{"formula": "VPtAl2 intermetallic", "sg": "P4/mmm", "xc": "vdW-DF2", "resistivity times mean free path, ρλ (in the basal plane) [10⁻¹⁶ Ω m²]": 12.34, "resistivity times mean free path, ρλ (along c) [10⁻¹⁶ Ω m²]": 11.77}
{"formula": "Sr5MgSe5S", "sg": "Cm", "xc": "r²SCAN", "mean electronic relative permittivity": 4.829, "long-wavelength refractive index (mean over directions)": 2.197}
{"formula": "ordered GaBr0.75Cl0.25", "sg": "Cm", "xc": "HSE06+D3(BJ)", "formation energy [eV per atom]": -0.76}
{"formula": "rubidium potassium scandium chloride (RbK2ScCl6)", "sg": "R-3", "xc": "WC", "remark": "doubtful: it includes the strain energy of another functional's geometry", "energy of mixing from K3ScCl6 and Rb3ScCl6 in the R-3 structure [meV/atom]": 4.903}
{"formula": "yttrium silver platinum phosphide (Y2Ag3Pt3P2)", "sg": "Fmm2", "xc": "AM05", "volume [Å³ per atom]": 17.9}
{"formula": "NbNi3", "sg": "Pmmn", "case": "+2% uniaxial strain along [010]", "xc": "r²SCAN", "density of states within about 0.2 eV of the Fermi level [states/eV per atom]": 0.649, "energy relative to the unstrained cell [meV/atom]": 4.284, "uniaxial stress, positive in tension [GPa]": 5.509}
{"formula": "MgZnPbSnS4", "sg": "P2/m", "case": "+2.4% uniaxial strain along [010]", "xc": "CHGNet 0.3.0 (machine-learned potential)", "lowest optical phonon at the zone centre (negative if imaginary) [cm⁻¹]": -64.32}
{"formula": "sodium indium gallium sulfide (Na2InGaS4)", "sg": "I-42m", "xc": "LDA", "remark": "without LO-TO splitting", "highest zone-center phonon [cm⁻¹]": 353}
{"formula": "Mg4GeSe5", "sg": "I4/m", "xc": "MS2", "remark": "doubtful: the cell's symmetry or starting geometry may have kept it from a lower structure", "calculated band gap [eV]": 1.29}
{"formula": "BaAu2SiTe3Se", "sg": "P1", "case": "+0.8% uniaxial strain along [100]", "xc": "GW (G0W0 from HSE06)", "calculated smallest direct gap [eV]": 1.672}
{"formula": "K2BaMoWO8", "sg": "R3m", "xc": "HSE", "density [g/cm³]": 4.497, "mean distance to the nearest neighbour [Å]": 1.980, "lattice constant a [Å]": 6.108, "lattice constant c [Å]": 21.37, "mean distance from Mo to its 4 nearest neighbours [Å]": 1.757, "mean distance from W to its 4 nearest neighbours [Å]": 1.772}
{"formula": "Cs2Li3At5", "sg": "C2/m", "case": "+3.6% biaxial strain in the (100) plane, other dimensions held", "xc": "PET-MAD-S 1.6 (machine-learned potential)", "remark": "doubtful: it relaxed to a cell whose proportions differ from the given one's by over 8%", "energy relative to the unstrained cell [meV/atom]": 6.639, "mean in-plane stress, positive in tension [GPa]": 0.617}
{"formula": "lanthanum lutetium oxide (LaLuO3)", "sg": "P-6m2", "xc": "r²SCAN", "remark": "without LO-TO splitting", "highest zone-center phonon [cm⁻¹]": 633}
{"formula": "calcium aluminum titanium oxide (CaAl2TiO6)", "sg": "R3", "xc": "r²SCAN", "remark": "doubtful", "hole mass (harmonic mean over directions) [m_e]": 2.083}
{"formula": "InGaPSb", "sg": "P21/m", "xc": "r²SCAN", "lowest optical phonon at the zone centre (negative if imaginary) [cm⁻¹]": 27.86}
{"formula": "TiPtHg intermetallic", "sg": "P4/nmm", "case": "+1.2% shear strain between [100] and [001]", "xc": "MACE-MPA-0 (machine-learned potential)", "lowest optical phonon at the zone centre (negative if imaginary) [cm⁻¹]": 38.96}